Computed values

DFT-r2SCAN predicts that InAs (space group F-43m) ((111)[11-2] shear with a fixed superimposed hydrostatic pressure of 4 GPa, other stresses relaxed to their hydrostatic values, stress and strain in excess of the hydrostatic preload) has a distance between the In-As neighbours that the load stretches most (at 38.5% shear strain) of 2.651 Å.